scalar-relativistic ωB97M-V predicts that an isolated neutral Os–Os atom pair (energies in the center-of-mass system, classical scattering by the repulsive branch of the lowest state identified) (remark: not checked against measurements) has a momentum-transfer cross section (at 100 eV) of 5.13 Å², a momentum-transfer cross section (at 300 eV) of 3.57 Å², a momentum-transfer cross section (at 1000 eV) of 2.19 Å² and a momentum-transfer cross section (at 3000 eV) of 1.30 Å².
r²SCAN predicts that an O atom (bonded to 3 Ga; 3.81 Å from the defect) (the lower in coupling of 2 such) at interstitial H (charge +1; as a hydroxyl; nearest metals Ga at 2.3 Å, Ga at 2.4 Å, Ga at 2.5 Å, Ga at 2.7 Å and Ga at 3.1 Å) in Ga$_2$O$_3$ in the amorphous state (remark: such values missed their lab check; a learned potential made the glass) has a quadrupole coupling C_Q of ¹⁷O of -3.70 MHz and a field-gradient asymmetry η of 0.71.
r2SCAN+rVV10 gives Al(tBu)3 adsorbed on bare Cu(111) (coverage 0.67 per nm², intact) a deformation energy of the surface of 0.01 eV, a deformation energy of the adsorbate of 0.22 eV, an interaction energy of the deformed adsorbate and surface of -1.40 eV and a nonlocal dispersion term of the adsorption energy of -0.87 eV.
HSE06 gives Co$_{Si}$ in zinc-blende carborundum (ground-state configuration in each charge state) (remark: not checked against measurements) a transition level above the valence band top at a hydrostatic volume change of -1.5% (+1/0) of 1.023 eV, a transition level above the valence band top at a hydrostatic volume change of +1.5% (+1/0) of 0.940 eV, a transition level above the valence band top at -2% biaxial strain in the (001) plane in the most favourable orientation (+1/0) of 0.775 eV, a transition level above the valence band top at +2% biaxial strain in the (001) plane in the most favourable orientation (+1/0) of 0.666 eV and a transition level above the valence band top at -1% strain under uniaxial stress along [110] in the most favourable orientation (+1/0) of 0.883 eV.
r2SCAN+rVV10 predicts that cubic TaN(100) + 7.8 Cl/nm² (adsorbed on the bare surface) (cell area 0.77 nm²) (remark: from a provisional projection; r2SCAN+rVV10's magnetism here may be an artefact; the starting surface has a lower form) has a mean Cl-Ta ICOHP (added Cl bonded to 1 Ta) of -5.63 eV and a mean Cl-Ta bond order ICOBI (added Cl bonded to 1 Ta) of 0.93.
optB88-vdW//rev-vdW-DF2 gives the reaction Cu(iPr-amd)* → Cu(CH3CH(CH2)NC(CH3)NCH(CH3)CH3)* + H* on Al-terminated θ-CuAl2(001) precovered with 21.9 Cu per nm² (1.83 nm² cell, iPr-amd: N,N'-diisopropylacetamidinate) (remark: the same calculation in rev-vdW-DF2 missed its lab check on clean surfaces' barriers; the surface itself rearranges; the layer rearranges into a lower form than its reference; counts from the reactant's rearranged layer; the top may be too high, as its layer is in a higher form than the reactant's; the layer is metastable) an activation barrier from the adsorbed reactant of 1.41 eV.
r2SCAN+rVV10 predicts that a single copper atom supported on bare m-HfO$_2$($\bar{1}$11) has a distance to the nearest O atom (at the easiest hop's saddle) of 2.49 Å, a height above the clean surface's outermost atom (at the easiest hop's saddle) of 0.91 Å, a Bader charge (at the easiest hop's saddle) of 0.06 e and a magnitude of its Hirshfeld spin moment (at the easiest hop's saddle) of 0.59 μB.
r²SCAN predicts that O vacancy in amorphous In–Ga–Zn–O with a cation ratio In:Ga:Zn of 2:1:2 (E$_F$ at CBM, ½O$_2$ as reference state, 161-atom structure no. 1) (remark: a learned potential made the glass; not checked against measurements; corrected for the glass's own relaxation) has a lowest formation energy plus long-range migration barrier (charge +2) of 2.70 eV.
TASK predicts that H interstitial near the amorphous HfO$_2$/amorphous InGa$_3$Zn$_2$O$_8$ interface (1.4 Å from interface 1 in a-InGa$_3$Zn$_2$O$_8$, bonded to 1 O for q = +1 and to 1 In + 1 Zn for q = -1) (remark: one site in one model; a metastable level in HSE06; the glass itself may hold the carrier; includes a wider rearrangement of the stack; the same calculation in HSE06 missed its lab check) has a transition level above valence band of amorphous InGa3Zn2O8 (0/-1) of 0.41 eV.
r2SCAN+rVV10 gives the reaction BuSH → SBu* + H* (by S-H scission; BuSH = butanethiol) on clean CoSi$_2$(111) terminated by a Si-Co-Si trilayer (supercell area of 1.10 nm²) (remark: not checked against measurements) a reaction energy (from the separated reactants to the adsorbed products) of -2.44 eV.
RPBE gives the Al adatom on Al/Nb-terminated D022 Al3Nb(112) (surface reconstruction not considered) (remark: not checked against measurements; uses lower magnetic states in which it wasn't relaxed) an effective formation energy (against the bulk, stoichiometric crystal at 300 °C) of 0.76 eV.
r²SCAN predicts that an O atom (bonded to 2 In and 1 Ga; 3.24 Å from the defect) at an O vacancy (charge 0; the missing O was bonded to 1 In, 1 Ga and 1 Zn; nearest metals In at 1.7 Å, Ga at 1.7 Å, Zn at 2.4 Å, Ga at 3.0 Å and Zn at 3.7 Å) in low-density amorphous structure of InGaZnO$_4$ at 4.75 grams per cubic centimetre (remark: not checked against measurements; a learned potential made the glass; with the core hole its sign may differ) has an initial-state O 1s binding-energy shift (relative to its element's mean in the defect-free film) of -0.23 eV and an initial-state O 1s binding-energy shift (relative to the same atom without the defect) of -0.07 eV.
rev-vdW-DF2 predicts that an ordered monolayer of the phosphonic acid C18H39O3P (R-PO(OH)2 → RPO3H* + H*, R = octadecyl, H* on a surface anion) on bare Cu2O(111) (3.23 molecules per nm², 1 per cell) (remark: a non-stoichiometric surface may be more stable; includes a rearrangement of the surface) has a number of gauche bonds in the tails of 0 per cell, a mean number of bonds to the surface of 1 per molecule and a bond length from the molecule's O to the surface's Cu of 1.85 Å.
r2SCAN molecular dynamics gives one impact of a neutral 35 eV Ar atom on monolayer of MoS2 (incident along the normal, aimed at a point 0.1 Å from the middle of the widest gap between the top atoms, on a line that passes 1.73 Å from S at the top and 1.87 Å from S at the top, slab at 0 K, depths below the host's highest atom, negative above it) (remark: one trajectory, not a mean) a depth of the projectile (at 37.4 fs) of 0.59 Å, a depth of the projectile (at 70.7 fs) of 1.88 Å, a depth of the projectile (at 159.7 fs) of 3.39 Å, a depth of the projectile (at 198 fs) of 5.36 Å and a depth of the projectile (at 217.9 fs) of 6.65 Å.
rev-vdW-DF2 gives Ti(N(CH3)2)3Cp adsorbed on Si-terminated C49-TiSi2(021) (axes a < c < b) (remark: this method missed its lab check) a formation energy (against Ti(N(CH3)2)3Cp(g)) of -1.23 eV and a formation energy (against Ti(s), CH4(g), NH3(g) and H2(g)) of 8.14 eV.
PBEsol gives strontium-substituted ZrO$_2$ in the ferroelectric o-phase (Pca21) with a cation doping level of 6.25%, a compensating vacancy concentration of 3.12% of O sites and sequential dopant filling of adjacent (001) cation layers (stress-free Zr$_{30}$Sr$_2$O$_{62}$ supercell, uniform polarization switching with interchange of the polar and nonpolar layers) (remark: the same calculation in r2SCAN+rVV10 missed its lab check; real films switch at far lower fields) an intrinsic coercive field from the path's steepest slope (forward) of 5.9 MV/cm and an intrinsic coercive field from the path's steepest slope (backward) of 5.4 MV/cm.
ωB97M-V//ωB97X-D3(BJ) predicts that gaseous NiCl(PH3) (name: chloro(phosphine)nickel) (remark: not checked against measurements) has an adiabatic electron affinity of 0.90 eV.
HSE06 (relaxed in HSE06) + transition-state theory with r2SCAN prefactors gives interstitial hydrogen in amorphous indium zinc oxide (In:Zn = 1:1) (mean value over the sites) (remark: a learned potential made the glass; not checked against measurements; in r2SCAN it would probably ionise first at some sites; a larger cell would probably lower r2SCAN's barrier at some sites) a log10 of the lowest-barrier hop's rate per second (charge -1, H moves among the metals, at 100 °C) of 2.2, a log10 of the lowest-barrier hop's rate per second (charge -1, H moves among the metals, at 250 °C) of 5.3 and a log10 of the lowest-barrier hop's rate per second (charge -1, H moves among the metals, at 400 °C) of 7.0.
r2SCAN+rVV10 gives GaEt3 adsorbed on β-Si3N4(0001) with 6.0 OH and 6.0 NH per nm² (0.67 intact molecules per nm²) (remark: not checked against measurements; the surface is metastable, as it has a lower form) an adsorption energy (negative if bound) of -0.94 eV.
r²SCAN predicts that rhombohedral LiTaO$_3$ (lithium metatantalate) in R3c (structure type LiNbO$_3$, compressive load ∥ [0001], other σ$_{ij}$ = 0) (remark: past the first instability in r2SCAN) has a lowest phonon frequency (over a small supercell's wavevectors without the translations, negative if imaginary, at 14% compressive strain) of 1.76 THz, a lowest phonon frequency (over a small supercell's wavevectors without the translations, negative if imaginary, at 16% compressive strain) of -0.88 THz, a lowest phonon frequency (over a small supercell's wavevectors without the translations, negative if imaginary, at 18% compressive strain) of -2.18 THz, a lowest phonon frequency (over a small supercell's wavevectors without the translations, negative if imaginary, at 20% compressive strain) of -2.22 THz and a lowest phonon frequency (over a small supercell's wavevectors without the translations, negative if imaginary, at 29% compressive strain) of -3.56 THz.
r²SCAN gives the H-H pair (interstitial H) in cubic Al (aluminium) in Fm$\bar{3}$m (108-site cell, pair separation 1.99 Å, 2 common host neighbours, 4 Al neighbours for each H) (remark: not checked against measurements) a binding energy (positive if they attract) of 0.091 eV.
DD-r2SCAN gives interstitial O in rutile SnO2 in P42/mnm (in its lowest form at each charge) (remark: not checked against measurements) a lowest principal value of the elastic dipole (positive if it expands the crystal) (charge 0) of 0.4 eV, a middle principal value of the elastic dipole (positive if it expands the crystal) (charge 0) of 12.3 eV and a highest principal value of the elastic dipole (positive if it expands the crystal) (charge 0) of 14.3 eV.
HSE06 predicts that Y on Al's site next to a vacancy of Al in wurtzite AlN in P63mc (net spin 2 μB at charge -1 and 1 μB at charge -2, in a metastable form at charge -2) (remark: such values missed their lab check) has a relaxation energy (charge -1, from the geometry of charge -2) of 0.70 eV, a Huang Rhys factor (charge -1, from the geometry of charge -2) of 14, an effective phonon energy (charge -1, along the -1/-2 configuration coordinate) of 42 meV, a relaxation energy (charge -2, from the geometry of charge -1) of 0.75 eV, a Huang Rhys factor (charge -2, from the geometry of charge -1) of 15 and an effective phonon energy (charge -2, along the -1/-2 configuration coordinate) of 40 meV.
rev-vdW-DF2 on r2SCAN+rVV10 geometries gives the reaction In-O + HF → In-F + H-O of one molecule with one In-O bond in In$_2$O$_3$ in the amorphous state (attack at the In of one InO7 unit, on a typical 2.3 Å bond whose leaving O is shared by 4 In at 99°, 107° and 121° to it) (remark: the same calculation in r2SCAN+rVV10 missed its lab check on reaction energies; a learned potential made the glass; other bonds change too; the search is unsure in glasses with a metal; the molecule falls apart with no barrier) a reaction energy (from the free gas and the empty glass, negative if favourable) of 0.28 eV.
harmonic transition-state theory on r2SCAN+rVV10//rev-vdW-DF2 gives PFO* → PF* + O* on Rh(111) (remark: the same calculation in rev-vdW-DF2 missed its lab check on barriers; the slab's lower magnetic state isn't used) a log10 of the forward rate constant in s⁻¹ (200 °C) of -1.8, a log10 of the forward rate constant in s⁻¹ (300 °C) of 0.7, a log10 of the forward rate constant in s⁻¹ (400 °C) of 2.6 and a log10 of the backward rate constant in s⁻¹ (300 °C, per site at unit coverages) of 1.1.
RPBE//rev-vdW-DF2 predicts that N(CH$_3$)$_3$ transfer from adsorbed AlH$_3$(N(CH$_3$)$_3$) to the Mo(110) surface (leaving adsorbed AlH$_3$) (remark: the barrier may be too low, as DFT didn't follow the whole path; it probably has a faster way to split) has an activation barrier from the adsorbed reactant of 1.48 eV and an energy of the transition state relative to the gas-phase reactant of -1.11 eV.
CCSD(T)//ωB97X-D3(BJ) predicts that the gas-phase ion-pair formation e⁻ + GeOCl → GeO⁺ + Cl⁻ + e⁻ (remark: not checked against measurements) has a thermochemical threshold energy at 0 K of 8.78 eV.
DLPNO-CCSD(T)/CBS//B3LYP-D4 plus ωB97M-V/SMD solvation with no outer waters gives [Au(H$_2$O)$_2$]⁺(aq) + C$_3$H$_3$N$_2$⁻(aq) ⇌ [Au(C$_3$H$_4$N$_2$)(OH)](aq) + H$_2$O (ligand, in any protonation state: pyrazole) (remark: the same calculation in ωB97M-V/SMD missed its lab check; the method's mean absolute error on like measurements is 9.5 log units) a log10 of the binding constant at 25 °C of 28.5.
CCSD(T)//ωB97X-D3(BJ) predicts that the gas-phase dissociative ionization e⁻ + Mg(OH)(OEt) → Mg(OEt)⁺ + OH + 2 e⁻ (remark: not checked against measurements) has a thermochemical threshold energy at 0 K of 11.99 eV.
transition-state theory on ωB97M-V//PBE0-D3(BJ) predicts that the gas-phase reaction AlI3 + H2S → AlI2(SH) + HI (remark: not checked against measurements; the saddle lies below the separated products; the barrier from the reactants' complex may be much higher) has a log10 of the rate per molecule in s⁻¹ under 100 Pa of the co-reactant (200 °C) of 0.9, a log10 of the rate per molecule in s⁻¹ under 100 Pa of the co-reactant (300 °C) of 1.3 and a log10 of the rate per molecule in s⁻¹ under 100 Pa of the co-reactant (400 °C) of 1.6.
CCSD(T)//ωB97X-D3(BJ) predicts that dissociative ionization of gaseous Te(NH$_2$) by electron impact yielding Te⁺ + NH$_2$ + 2 e⁻ (remark: not checked against measurements) has a thermochemical threshold energy at 0 K of 11.02 eV.
one-shot HSE06 on r2SCAN+rVV10 orbitals and geometries gives a free-standing (010) film of 6 cation layers cut from polar orthorhombic (Pca21) Hf0.5Zr0.5O2 (polar axis c, Hf and Zr in alternate planes, at +3% biaxial strain, bare) (remark: not checked against measurements; the k-mesh can miss a band edge) an electron affinity (from the bulk band edge, mean of both faces) of 2.99 eV.